Computed values

compound	space group	case	method	remark	result
monoclinic C5H10N2Te2	C2/c, monoclinic	at a pressure of 6 GPa	rVV10	-	CBM effective mass 1.03 m_e
rock-salt chromium monocarbide	-	-	r²SCAN	doubtful	bulk modulus K 273 GPa
triclinic VS3	P-1, triclinic	shear strain of +4.5% between the [100] and [010] directions	optB88-vdW	-	net magnetization 0.0 μB per atom
rhombohedral BiPbCa2O6	R3, rhombohedral	-	PBEsol	doubtful: two programs disagree under PBEsol	refractive index n (λ = 589 nm) 2.500; absorption index k at 589 nm 0.755